Calculated properties

hcp ruthenium [P6_3/mmc, hexagonal]
functional: r2SCAN
density of states within about 0.2 eV of the Fermi energy: 0.815 states/eV per atom
mean Fermi velocity ⟨vF⟩: 6.530 10⁵ m/s